First-principles data

According to hybrid DFT (HSE06), CdHfO3 (cadmium hafnate) (R-3) has a lattice constant a of 5.504 Å, a cell parameter along the c axis of 15.02 Å, a density of 8.569 g/cm³, a mean nearest-neighbour (NN) spacing of 2.079 Å and an average distance d_avg from Hf to the 6 nearest atoms of 2.084 Å.

According to hybrid DFT (HSE06), the (100) YCo2Ge2 surface (P4/nmm) (8.0 Å film) has a theoretical bandgap of 0.00 eV.

According to r2SCAN+rVV10, the neutral chromium self-interstitial (Cr(i)) in MgCrF6 (P312) (24-atom cell) has a net spin magnetization integrated over the cell of 12 μ_B and a largest on-site spin moment of 2.571 μ_B.

At the hybrid DFT (HSE06) level, the (110) Cs2ScAgF6 surface (Fm-3m) (9.5 Å film) shows a surface energy σ of 0.29 J m-2.

At the sX-LDA level, a titanium-for-hafnium substitution (Ti(Hf)) in a sheet of HfS2 (hafnium(IV) sulfide) (25% Ti) shows an electron affinity of 5.57 eV.

At the vdW-DF2 level, a chlorine-for-selenium substitution (Cl(Se)) (site 2 of 3) in ordered VSnS2.5Se1.5 (Pm) (1 in 6) (remark: doubtful: the cells may differ in a second way, such as a distortion that only some of them made, so their differences needn't come from the stated change) shows a DOS within ~0.4 eV of EF of 0.484 states/eV per atom and a spin polarisation near the Fermi level of 63.98 %.

At the DFT (LDA) level, the (10-10) VNi3 surface (P63/mmc) (8.5 Å film) shows a DOS within ~0.2 eV of EF of 0.754 states/eV per atom.

According to hybrid DFT (HSE06), a (100) film of Ca2Pd2Bi (about 8 Å thick (on the ordered crystal's own axes), with Ba for the outermost Ca) (remark: doubtful) has a DOS within ~0.2 eV of EF of 0.291 states/eV per atom.